Computed values

Calculations on a (010)-oriented surface of ordered NiGe0.5Si0.5 (Pmc21, no. 26) (11.3 Å thin film) with r2SCAN (remark: doubtful: it includes the strain energy of another functional's geometry) yield a surface formation energy of 2.2 J m-2.
Calculations on the (10-10) surface of hcp Ir (P63/mmc) (14.1 Å film) with r2SCAN yield an average nearest-neighbor distance of 2.678 Å, a slab thickness d between the centres of the outermost atoms of 12.34 Å and a shortest interatomic contact of 2.634 Å.
Calculations on vacancy-ordered double perovskite SnCs2Cl6 with LDA (remark: doubtful: it includes the strain energy of another functional's geometry) yield a formation energy per atom of -1.7 eV/atom.
Calculations on a (10-10)-oriented surface of AlGaCu2O4 (P-3m1, no. 164) (10.1 Å thin film) with PBEsol yield an average nearest-neighbor distance of 1.862 Å, a slab thickness d between the centres of the outermost atoms of 9.464 Å and a shortest interatomic contact of 1.826 Å.
With PBEsol, we obtain for Ga3AlIn4Sb8 (I-4m2, no. 119) an atomic volume of 32 A^3/atom.
With PBEsol, we obtain for Ta substituting for Ti (site 1 of 2) in WTi3O8 (Cmmm) (1 in 6) a DOS near EF (about ±0.4 eV) of 0.495 states/eV per atom.
Calculations on Sn2Pb3Se2Te3 (C2, no. 5) with PBEsol yield an atomic volume of 31 A^3/atom.
Calculations on Pd at the Pt position in GaInPt (F-43m, no. 216) (1 out of 8) with PBE yield a DOS near EF (about ±0.4 eV) of 0.425 states/eV per atom.
With r2SCAN, we obtain for a substitutional Pb atom in bct Sn (I4/mmm, no. 139) (doped with 3.12% lead) a lattice constant a of 4.044 Å, a length of lattice vector c of 3.347 Å, an average bond length at the dopant site (10 nearest neighbors) of 3.408 Å and a lattice volume change on a per-atom basis of 0.911 %.
Calculations on InGaS2 (R3m) with r2SCAN yield a calculated VBM–CBM gap of 1.4 eV.
With HSE06@PBE, we obtain for a (11-20)-oriented surface of ZnCd2MgS4 (P3m1, no. 156) (6.0 Å thin film) a calculated direct band gap of 3.396 eV.
Calculations on a (11-20)-oriented surface of PtSeTe (P3m1, no. 156) (9.8 Å thin film) with rev-vdW-DF2 yield a work function Φ of 4.8 eV.
With PBEsol, we obtain for a neutral missing Pb atom in Nb2PbBaO6 (P4/mmm, no. 123) (calculated in a cell of 40 atoms) an average outward movement of the atoms coordinating the defect site of 0.050 Å and a maximum host-atom displacement of 0.070 Å.
Calculations on a (100)-oriented surface of RhO2 (P42/mnm, no. 136) (6.7 Å thin film) with SevenNet-l3i5 (machine-learned potential) yield a surface formation energy of 1.5 J m-2.
With PBE0, we obtain for LuLaF6 (P2/m, no. 10) a calculated largest Eg near the Fermi energy of 9.825 eV and a calculated occupied-unoccupied gap of 9.825 eV.
Calculations on Al at the Si position in SiC (R3m, no. 160) (-1% biaxial strain in the (111) plane, 1/16 doping) with PBE (remark: doubtful) yield a ΔE_sub of 1.6 eV.
With r2SCAN, we obtain for a neutral missing Se atom (site 2 of 5) in a sheet of Sn3SSe5 (calculated in a cell of 27 atoms) (remark: doubtful) an electron affinity of 4.9 eV.
With PET-MAD-S 1.6+D3(BJ) (machine-learned potential), we obtain for a neutral Bi-on-Se antisite (site 2 of 3) in Bi2Se3 (Pnma) (40-atom cell, Bi-rich) an energy of formation of 1.1 eV.
Calculations on ordered Cd0.25Mg0.75Se (P-43m, no. 215) with PBE yield a calculated VBM–CBM gap of 1.9 eV.
Calculations on a (110)-oriented surface of AgSe (F-43m, no. 216) (6.3 Å thin film) with MACE-MPA-0 (machine-learned potential) yield a surface formation energy of 0.2 J m-2.
Calculations on GaInAsSb (Pmm2, no. 25) with PBEsol yield a lattice constant a of 4.286 Å, a b lattice parameter of 4.330 Å and a length of lattice vector c of 6.120 Å.
Calculations on the (100) surface of ZrO2 (P42/nmc) (9.1 Å film) with r2SCAN yield a valence band maximum below the vacuum level of 5.3 eV.
With r2SCAN, we obtain for Ba2N (R-3m, no. 166) a lattice constant a of 4.008 Å, a length of lattice vector c of 22.93 Å, a mass per unit volume of 4.509 g/cc, an average nearest-neighbor distance of 2.752 Å and a shortest interatomic contact of 2.752 Å. In experiments on it, a = 4.029, c = 22.425 Å (293 K).
With HSE06, we obtain for a (001)-oriented surface of orthorhombic InS (5.9 Å thin film) an electron affinity of 4.6 eV.